Calculated properties

formula	symmetry	system	theory	result
CuZnHgBSe$_4$	I-4, no. 82	under uniaxial strain of +1% in the [100] direction	r²SCAN	orientationally averaged effective hole mass (harmonic average) 0.291 mₑ; energy difference ΔE with respect to the unstrained lattice 0.380 meV per atom; σ (uniaxial, tension positive) 0.607 GPa
IBr$_3$	P-1, no. 2	-	TASK	orientationally averaged effective hole mass (harmonic average) 2.246 mₑ